Simulation summary

free-standing HfO₂ slab (parent phase: monoclinic P21/c, orientation: (110), cation layers: 8), both in-plane lattice parameters strained by +1.5%, bare faces / r2SCAN+rVV10 (remark: not checked against measurements) / cation-plane spacing d(1–2), numbered from the outermost plane, mean of top and bottom 1.214 angstrom / cation-plane spacing d(2–3), numbered from the outermost plane, mean of top and bottom 2.260 angstrom / cation-plane spacing d(3–4), numbered from the outermost plane, mean of top and bottom 1.390 angstrom / cation-plane spacing d(4–5), numbered from the outermost plane, mean of top and bottom 2.165 angstrom
free-standing ZrO₂ slab (parent phase: monoclinic P21/c, orientation: (111), cation layers: 2), exchange of one O for 2 F on both faces, 4 per face per 49 Å² cell / r2SCAN+rVV10 (remark: not checked against measurements) / cation-plane spacing d(1–2), numbered from the outermost plane, mean of top and bottom 2.850 angstrom
a free-standing (100) film of 6 cation layers cut from monoclinic (P21/c) Hf0.5Zr0.5O2, Hf and Zr in alternate planes, with 1 H2O taken up on each face per 27 Å² cell / r2SCAN+rVV10 (remark: not checked against measurements) / cation-plane spacing d(1–2), numbered from the outermost plane, mean of top and bottom 2.255 angstrom / cation-plane spacing d(2–3), numbered from the outermost plane, mean of top and bottom 2.793 angstrom / cation-plane spacing d(3–4), numbered from the outermost plane, mean of top and bottom 2.246 angstrom
a free-standing (001) film of 6 cation layers cut from β (C2/m) Ga2O3, indexed on a 12.2 × 3.0 × 5.8 Å cell, 2×1 cell, with 2 × (O replaced by 2 F) on each face per 37 Å² cell / r2SCAN+rVV10 (remark: not checked against measurements) / cation-plane spacing d(1–2), numbered from the outermost plane, mean of top and bottom 2.716 angstrom / cation-plane spacing d(2–3), numbered from the outermost plane, mean of top and bottom 2.933 angstrom / cation-plane spacing d(3–4), numbered from the outermost plane, mean of top and bottom 2.712 angstrom